DFT results

DFT (r2SCAN) predicts that Be4OsFe5Si6 [#123] has a net moment of 0.00 μB per atom.
r2SCAN+rVV10 predicts that InCsTe2 [#140] has a net moment of 0.00 μB per atom.
r2SCAN+rVV10 predicts that Bi2Sn2MgY2Li [#115] has a net moment of 0.00 μB per atom.
r2SCAN+U+rVV10 predicts that CuCaO2 [#63] has a net moment of 0.00 μB per atom.
DFT (r2SCAN) gives WYBaRbO6 [#216] a net moment of 0.00 μB per atom.
DFT (r2SCAN) gives MnPd3 [P63/mmc] a net moment of 1.26 μB per atom.
r2SCAN+rVV10 predicts that Be2CuBS4 [#31] has a net moment of 0.00 μB per atom.
DFT (r2SCAN) gives AlCu8Ni2 [#139] a net moment of 0.00 μB per atom.
DFT (r2SCAN) predicts that Nb4Ti2O [#12] has a net moment of 0.00 μB per atom.
DFT (r2SCAN) predicts that ReAlGe [P4/nmm] has a net moment of 0.00 μB per atom.
DFT (r2SCAN) gives Tl2TeS [#69] a net moment of 0.00 μB per atom.
DFT (r2SCAN) gives W3Nb [#223] a net moment of 0.00 μB per atom.
r2SCAN+rVV10 gives SnCa3Te4 [#123] a net moment of 0.00 μB per atom.
r2SCANh predicts that Ti2PoO6 [#12] has a net moment of 0.00 μB per atom.
r2SCAN+rVV10 predicts that K2In2BiSb [C2/m] has a net moment of 0.00 μB per atom.
DFT (r2SCAN) gives NaAg7Ta8O24 [R3] a net moment of 0.00 μB per atom.
hybrid DFT (HSE06) gives CuAu-ordered InGaP2 [P-4m2] a net moment of 0.00 μB per atom.
r2SCAN+U+rVV10 predicts that beta-titanous chloride [#193] has a net moment of 0.00 μB per atom.
DFT (r2SCAN) gives Nb3Zr3C [#227] a net moment of 0.00 μB per atom.
r2SCANh gives MoNbLiO6 [#60] a net moment of 0.00 μB per atom.
DFT (r2SCAN) gives Ga9Co3Lu2 [#63] a net moment of 0.00 μB per atom.
DFT (r2SCAN) gives PtBeO3 [#167] a net moment of 0.00 μB per atom.
DFT (r2SCAN) gives PaOs2 [Fd-3m] a net moment of 0.00 μB per atom.
r2SCAN+rVV10 predicts that monoclinic NbTe2 [C2/m] has a net moment of 0.00 μB per atom.